Simulation summary

We ran DFT (PBEsol) on the Mn₅Ga₆ (001) surface (Immm) (17.7 Å thick film) and found that its workfunction is 4.50 eV.

We ran HSE12 on Ta substituting for Mo in MoP2 (Cmc21) (1 in 12) and found that its D(E) averaged from about 0.4 eV below to about 0.4 eV above E_F is 0.117 states/eV per atom.

When a neutral missing silver atom (site 2 of 4) in Ag₇Cu (P4/mmm) (32-site supercell) is calculated with r2SCAN meta-GGA, the mean radial shift ⟨Δr⟩ of the defect's first neighbours (negative if inward) is -0.032 Å and the maximum host-atom displacement is 0.053 Å.

We ran HSE06 hybrid DFT on tantalum-site titanium in TaNbW₂ (P4/mmm) (1 out of 8) and found that its substitution energy is 0.61 eV.

When Cd₅ZnS₂Se₄ (P31m) is calculated with DFT (PBEsol) (remark: doubtful), the average electronic part of the relative permittivity is 7.396 and the isotropically averaged refractive index n(λ → ∞) is 2.720.

When the (100) surface of In2GaAs2Sb (I-4m2) (4.3 Å film) is calculated with vdW-DF2, the ionization energy is 4.91 eV.

When F substituting for O in Ca4OCl6 (P63mc) (1 in 4) is calculated with DFT-LDA (remark: doubtful: the moment doesn't fit the electron count, so bands are partly filled on this k-mesh), the calculated widest band gap in the vicinity of the Fermi level is 5.182 eV and the calculated electronic gap between occupied and empty levels is 0.000 eV.

We ran optB86b-vdW on potassium-site barium in KYRuH₆ (F4̄3m) (1 out of 8) (remark: doubtful: it includes the strain energy of another functional's geometry) and found that its substitution energy is -0.18 eV.

We ran PET-OMat-S (machine-learned potential) on zinc-site aluminum (site 1 of 2) in β-zinc diphosphide (P2₁/c) (1 out of 8) and found that its substitution energy is -0.02 eV.

We ran DFT (PBEsol) on Hf2Zr3Al (Amm2) and found that its volume is 21.0 Å³ per atom.

When a neutral Rh-on-Si antisite in IrRhCuSi (F-43m) (32-atom cell, from the pure elements) is calculated with r2SCAN meta-GGA, the E_f is 2.77 eV.

We ran DFT (PBEsol) on the (11-20) surface of Sc4Ru2PdGa (R-3m) (11.4 Å film) and found that its workfunction is 3.86 eV.

When a neutral missing molybdenum atom (site 1 of 2) in BaMo₆Te₆ (P6̄) (26-atom supercell, referenced to the pure elements) is calculated with optB88-vdW (remark: doubtful: it includes the strain energy of another functional's geometry), the E_f is 1.95 eV.

When the MgCuP (101̄0) surface (P6̄2m) (5.4 Å thick film) is calculated with BEEF-vdW (remark: doubtful), the D(E) averaged from about 0.2 eV below to about 0.2 eV above E_F is 0.297 states/eV per atom.

We ran r2SCAN meta-GGA on neutral fluorine at an interstitial site in Cs₃NbO₈ (I4̄2m) (24-site supercell) and found that its net spin magnetic moment per cell is 1 μ_B and its largest on-site spin moment is 0.281 μ_B.

When Ni₅SbGe₂S₈ (P4̄2m) (middle dopant pair) is calculated with DFT (PBEsol) (remark: doubtful), the pair interaction energy E_int (negative values indicate attraction) is -0.008 eV.

We ran r2SCAN meta-GGA on a neutral O interstitial in InAl5P2Sb4 (P1) (36-atom cell, from the pure elements) and found that its E_f is -2.85 eV.

We ran DFT (PBEsol) on Mg₂Ni₃As (P6₃/mmc) and found that its formation enthalpy is -0.42 eV/atom.

We ran DFT (PBEsol) on B1 lutetium monoselenide and found that its compression modulus is 94 GPa.

We ran HSE06 hybrid DFT on the Co₂Pt₂Ni₃ (100) surface (C2/m) (8.0 Å thick film) and found that its calculated E_gap is 0.00 eV.

We ran PET-OMat-S (machine-learned potential) on HfTiGe (P6̄2m) and found that its compression modulus is 136 GPa.

When a (110) slab of Cs₂NaTiBr₆ (thickness of about 8 Å, with substitution of the outermost Br by I) is calculated with r2SCAN meta-GGA, the electron affinity (EA) is 4.23 eV.

When the (001) surface plane of LaSbO₄ (lanthanum orthoantimonate) (I4₁/a) (5.8 Å thick film) is calculated with optB88-vdW (remark: doubtful: it includes the strain energy of another functional's geometry), the surface energy σ is 1.05 J/m².

We ran r2SCAN meta-GGA on the (100) surface of Ca2PtO4 (Pbam) (5.7 Å film) and found that its electron affinity (EA) is 3.47 eV.

We ran PBEsol+SOC on a (0001) slab of Pt₂Cu (thickness of about 13 Å, with substitution of the outermost Pt by Au) and found that its D(E) averaged from about 0.2 eV below to about 0.2 eV above E_F is 0.495 states/eV per atom.

We ran BEEF-vdW on Ni₄In₂Sn₅Bi (P4̄2m) (remark: doubtful: it includes the strain energy of another functional's geometry) and found that its formation enthalpy is -0.08 eV/atom.

When neutral tin on the rhodium site (site 3 of 3) in La₂Rh₄CuSn₃ (P4̄m2) (30-site supercell) is calculated with HSEsol, the D(E) averaged from about 0.4 eV below to about 0.4 eV above E_F is 0.407 states/eV per atom.

When copper-site gold in CuNb₂O₆ (copper(II) niobate) (P1̄) (1 out of 4) is calculated with HSE06 hybrid DFT (remark: not the ground state), the substitution energy is 2.30 eV.

We ran r2SCAN+rVV10 on Pd₅Ni (C2/m) and found that its magnetic moment per atom is 0.46 μ_B/atom.

We ran DFT (PBEsol) on MoCoNi₂Si₅ (Imm2) (remark: without LO-TO splitting) and found that its maximum zone-center phonon frequency (no LO-TO splitting) is 404 cm-1.

We ran r2SCAN meta-GGA on Mg substituting for La in LaCuO3 (R-3c) (25% Mg) and found that its D(E) averaged from about 0.4 eV below to about 0.4 eV above E_F is 0.263 states/eV per atom.

When a neutral Pt vacancy in Ba2PtPdGa6 (R-3m) (40-atom cell) is calculated with r2SCAN meta-GGA, the D(E) averaged from about 0.4 eV below to about 0.4 eV above E_F is 0.330 states/eV per atom.